DFT results

ZnNi3(P2O7)2 (No. 14) by r²SCAN+U -> electric field gradient Vzz at Zn 9.52 ×10²¹ V/m², Zn-site field-gradient asymmetry parameter 0.04, size of the Zn NMR quadrupolar coupling CQ 28.1 MHz, highest ν_NQR(Zn) 8.42 MHz
Hf2CuP (P21/m) by DFT-r2SCAN -> electric field gradient Vzz at Cu 3.68 ×10²¹ V/m², Cu-site field-gradient asymmetry parameter 0.67, size of the Cu NMR quadrupolar coupling CQ 19.6 MHz, highest ν_NQR(Cu) 10.5 MHz, electric field gradient Vzz at P 1.40 ×10²¹ V/m², P-site field-gradient asymmetry parameter 0.12
In(SeO4)F (C2/m) by DFT-r2SCAN -> electric field gradient Vzz at In 2.22 ×10²¹ V/m², In-site field-gradient asymmetry parameter 0.53, size of the In NMR quadrupolar coupling CQ 41.5 MHz, highest ν_NQR(In) 6.75 MHz, electric field gradient Vzz at Se -2.79 ×10²¹ V/m², Se-site field-gradient asymmetry parameter 0.64
MgCd2Br6 (No. 12) by r²SCAN+rVV10 -> electric field gradient Vzz at Mg 0.18 ×10²¹ V/m², Mg-site field-gradient asymmetry parameter 0.07, size of the Mg NMR quadrupolar coupling CQ 0.867 MHz, highest ν_NQR(Mg) 0.260 MHz, electric field gradient Vzz at Cd 0.92 ×10²¹ V/m², Cd-site field-gradient asymmetry parameter 0.59
Na2BeTe2 (No. 72) by r²SCAN+rVV10 -> electric field gradient Vzz at Na 0.41 ×10²¹ V/m², Na-site field-gradient asymmetry parameter 0.98, size of the Na NMR quadrupolar coupling CQ 1.03 MHz, highest ν_NQR(Na) 0.589 MHz, electric field gradient Vzz at Be 0.045 ×10²¹ V/m², Be-site field-gradient asymmetry parameter 0.73
Ti5SiSb2 (No. 140) by DFT-r2SCAN -> electric field gradient Vzz at Si 3.67 ×10²¹ V/m², Si-site field-gradient asymmetry parameter 0.00, electric field gradient Vzz at Sb 12.6 ×10²¹ V/m², Sb-site field-gradient asymmetry parameter 0.88, size of the Sb NMR quadrupolar coupling CQ 165 MHz, highest ν_NQR(Sb) 44.6 MHz
Cs2UO2Se2 (No. 12) by r²SCAN+rVV10 -> electric field gradient Vzz at Cs 3.21 ×10²¹ V/m², Cs-site field-gradient asymmetry parameter 0.50, size of the Cs NMR quadrupolar coupling CQ 0.266 MHz, highest ν_NQR(Cs) 0.056 MHz, electric field gradient Vzz at U 42.6 ×10²¹ V/m², U-site field-gradient asymmetry parameter 0.59
C13H7F4N (No. 4) by r²SCAN+rVV10 -> electric field gradient Vzz at N -9.30 ×10²¹ V/m², N-site field-gradient asymmetry parameter 0.16, size of the N NMR quadrupolar coupling CQ 4.60 MHz, highest ν_NQR(N) 3.63 MHz
Rb2Li2TiS4 (P42/mcm) by r²SCAN+rVV10 -> electric field gradient Vzz at Rb -0.57 ×10²¹ V/m², Rb-site field-gradient asymmetry parameter 0.73, size of the Rb NMR quadrupolar coupling CQ 1.83 MHz, highest ν_NQR(Rb) 0.994 MHz, electric field gradient Vzz at Li 0.059 ×10²¹ V/m², Li-site field-gradient asymmetry parameter 0.47
Ti3FePd2Al3 (No. 189) by DFT-r2SCAN -> electric field gradient Vzz at Pd 1.06 ×10²¹ V/m², Pd-site field-gradient asymmetry parameter 0.00, size of the Pd NMR quadrupolar coupling CQ 16.9 MHz, highest ν_NQR(Pd) 5.08 MHz, electric field gradient Vzz at Al 0.68 ×10²¹ V/m², Al-site field-gradient asymmetry parameter 0.05
V5Co (No. 65) by DFT-r2SCAN -> electric field gradient Vzz at Co 3.64 ×10²¹ V/m², Co-site field-gradient asymmetry parameter 0.53, size of the Co NMR quadrupolar coupling CQ 37.0 MHz, highest ν_NQR(Co) 7.70 MHz
Ca3YCo8P8 (No. 123) by DFT-r2SCAN -> electric field gradient Vzz at Y -2.36 ×10²¹ V/m², Y-site field-gradient asymmetry parameter 0.00
MoFeRh2 (I4/mmm) by DFT-r2SCAN -> electric field gradient Vzz at Rh 2.21 ×10²¹ V/m², Rh-site field-gradient asymmetry parameter 0.00
Rb2KPuCl6 (No. 14) by r²SCAN+U -> electric field gradient Vzz at Rb -1.82 ×10²¹ V/m², Rb-site field-gradient asymmetry parameter 0.79, size of the Rb NMR quadrupolar coupling CQ 5.86 MHz, highest ν_NQR(Rb) 3.22 MHz, electric field gradient Vzz at K 0.44 ×10²¹ V/m², K-site field-gradient asymmetry parameter 0.75
AgCoAsO4 (No. 82) by r²SCAN+U -> electric field gradient Vzz at Ag 7.57 ×10²¹ V/m², Ag-site field-gradient asymmetry parameter 0.00, electric field gradient Vzz at Co 3.98 ×10²¹ V/m², Co-site field-gradient asymmetry parameter 0.00, size of the Co NMR quadrupolar coupling CQ 40.4 MHz, highest ν_NQR(Co) 8.66 MHz
Rb2WF8 (Imm2) by DFT-r2SCAN -> electric field gradient Vzz at Rb -5.33 ×10²¹ V/m², Rb-site field-gradient asymmetry parameter 0.80, size of the Rb NMR quadrupolar coupling CQ 17.2 MHz, highest ν_NQR(Rb) 9.47 MHz, electric field gradient Vzz at W 18.6 ×10²¹ V/m², W-site field-gradient asymmetry parameter 0.74
Hf2ZrC3 (No. 164) by DFT-r2SCAN -> electric field gradient Vzz at Hf 0.20 ×10²¹ V/m², Hf-site field-gradient asymmetry parameter 0.00, size of the Hf NMR quadrupolar coupling CQ 16.6 MHz, highest ν_NQR(Hf) 3.56 MHz, electric field gradient Vzz at Zr -0.20 ×10²¹ V/m², Zr-site field-gradient asymmetry parameter 0.00
MgMn4S8 (F-43m) by DFT-r2SCAN -> electric field gradient Vzz at Mg 0.00 ×10²¹ V/m², electric field gradient Vzz at Mn -0.60 ×10²¹ V/m², Mn-site field-gradient asymmetry parameter 0.00, size of the Mn NMR quadrupolar coupling CQ 4.77 MHz, highest ν_NQR(Mn) 1.43 MHz
CuAg2Zn3 (C2/m) by DFT-r2SCAN -> electric field gradient Vzz at Cu 0.67 ×10²¹ V/m², Cu-site field-gradient asymmetry parameter 0.04, size of the Cu NMR quadrupolar coupling CQ 3.54 MHz, highest ν_NQR(Cu) 1.77 MHz
Ba3SrZn8 (No. 156) by DFT-r2SCAN -> electric field gradient Vzz at Sr 0.30 ×10²¹ V/m², Sr-site field-gradient asymmetry parameter 0.00, size of the Sr NMR quadrupolar coupling CQ 2.24 MHz, highest ν_NQR(Sr) 0.374 MHz
La8PtIn2 (C2/m) by DFT-r2SCAN -> electric field gradient Vzz at In -6.32 ×10²¹ V/m², In-site field-gradient asymmetry parameter 0.79, size of the In NMR quadrupolar coupling CQ 118 MHz, highest ν_NQR(In) 18.6 MHz
InZrCl5 (C2/c) by r²SCAN+rVV10 -> electric field gradient Vzz at In -2.83 ×10²¹ V/m², In-site field-gradient asymmetry parameter 0.48, size of the In NMR quadrupolar coupling CQ 52.9 MHz, highest ν_NQR(In) 8.65 MHz, electric field gradient Vzz at Zr 16.3 ×10²¹ V/m², Zr-site field-gradient asymmetry parameter 0.34
Na4SnSi2Se6 (No. 5) by DFT-r2SCAN -> electric field gradient Vzz at Sn -0.55 ×10²¹ V/m², Sn-site field-gradient asymmetry parameter 0.53, electric field gradient Vzz at Si -3.23 ×10²¹ V/m², Si-site field-gradient asymmetry parameter 0.07
CaTiWO6 (No. 163) by DFT-r2SCAN -> electric field gradient Vzz at Ca -0.60 ×10²¹ V/m², Ca-site field-gradient asymmetry parameter 0.00, size of the Ca NMR quadrupolar coupling CQ 0.593 MHz, highest ν_NQR(Ca) 0.127 MHz, electric field gradient Vzz at Ti 0.142 ×10²¹ V/m², Ti-site field-gradient asymmetry parameter 0.00
CsUVO6 (P21/c) by DFT-r2SCAN -> electric field gradient Vzz at V 1.20 ×10²¹ V/m², V-site field-gradient asymmetry parameter 0.79, size of the V NMR quadrupolar coupling CQ 1.51 MHz, highest ν_NQR(V) 0.302 MHz
CaPdZn2Ga (No. 44) by DFT-r2SCAN -> electric field gradient Vzz at Ca 0.31 ×10²¹ V/m², Ca-site field-gradient asymmetry parameter 0.55, size of the Ca NMR quadrupolar coupling CQ 0.308 MHz, highest ν_NQR(Ca) 0.064 MHz, electric field gradient Vzz at Pd 3.54 ×10²¹ V/m², Pd-site field-gradient asymmetry parameter 0.20
copper molybdate-III by DFT-r2SCAN -> electric field gradient Vzz at Cu -14.3 ×10²¹ V/m², Cu-site field-gradient asymmetry parameter 0.05, size of the Cu NMR quadrupolar coupling CQ 76.2 MHz, highest ν_NQR(Cu) 38.1 MHz, electric field gradient Vzz at Mo 11.3 ×10²¹ V/m², Mo-site field-gradient asymmetry parameter 0.30
Na2Pb2InBr7 (No. 44) by r²SCAN+rVV10 -> electric field gradient Vzz at In 0.82 ×10²¹ V/m², In-site field-gradient asymmetry parameter 0.44, size of the In NMR quadrupolar coupling CQ 15.3 MHz, highest ν_NQR(In) 2.51 MHz
Ca5Mg2Zn (Pbam) by DFT-r2SCAN -> electric field gradient Vzz at Mg -0.31 ×10²¹ V/m², Mg-site field-gradient asymmetry parameter 0.84, size of the Mg NMR quadrupolar coupling CQ 1.49 MHz, highest ν_NQR(Mg) 0.403 MHz, electric field gradient Vzz at Zn 3.11 ×10²¹ V/m², Zn-site field-gradient asymmetry parameter 0.01
C7H7ClCuNO (No. 14) by r²SCAN+rVV10 -> electric field gradient Vzz at N -6.96 ×10²¹ V/m², N-site field-gradient asymmetry parameter 0.24, size of the N NMR quadrupolar coupling CQ 3.44 MHz, highest ν_NQR(N) 2.78 MHz, electric field gradient Vzz at Cu -5.98 ×10²¹ V/m², Cu-site field-gradient asymmetry parameter 0.46
CsTaMoO6 (No. 74) by DFT-r2SCAN -> electric field gradient Vzz at Cs 0.38 ×10²¹ V/m², Cs-site field-gradient asymmetry parameter 0.03, size of the Cs NMR quadrupolar coupling CQ 0.031 MHz, highest ν_NQR(Cs) 0.007 MHz, electric field gradient Vzz at Ta -14.7 ×10²¹ V/m², Ta-site field-gradient asymmetry parameter 0.58
SrAgGa2Al (No. 119) by DFT-r2SCAN -> electric field gradient Vzz at Ga -1.75 ×10²¹ V/m², Ga-site field-gradient asymmetry parameter 0.92, size of the Ga NMR quadrupolar coupling CQ 7.25 MHz, highest ν_NQR(Ga) 4.11 MHz, electric field gradient Vzz at Al -1.07 ×10²¹ V/m², Al-site field-gradient asymmetry parameter 0.00